Calculated properties

| Crystal | Space group | Case | Method | Density of states within about 0.2 eV of the Fermi energy [states/eV per atom] |
|---|---|---|---|---|
| orthorhombic LaNiAu₂(001) | Cmcm, orthorhombic | 15.0 Å slab | vdW-DF-C09 | 0.484 |